r²SCAN predicts that a Si vacancy with added 3 H near the interface of HfO2/SiO2 on Si0.75Ge0.25(001) strained to Si (d = 3.1 Å into Si0.75Ge0.25, measured from interface 1 (SiO2 on the upper (001) face of Si0.75Ge0.25)) (remark: one site in one model; not checked against measurements) has a binding energy (positive if bound) relative to 3 separate atoms of interstitial H 6.6 Å into the Si0.75Ge0.25 (Fermi level at the VBM of Si0.75Ge0.25) of 6.06 eV.